DFT results

Calculations on monoclinic C16H12O2 (space group P21/c, monoclinic) with r²SCAN+rVV10 yield a calculated band-gap energy of 2.19 eV.